[r²SCAN] Zr2Fe2Cu in C2/c: ⟨d_NN⟩ (Fe site, 10-fold coordination) = 2.647 Å
[r²SCAN] Fe2Al3Ga in C2: ⟨d_NN⟩ (Fe site, 10-fold coordination) = 2.560 Å